First-principles data

HSE06 predicts that triclinic Al6GaIn4N12Y (P1) (remark: doubtful: it includes the strain energy of another functional's geometry) has an energy of mixing from In2GaAl3N6 and In2YAl3N6 in the Cm structure of -0.842 meV/atom.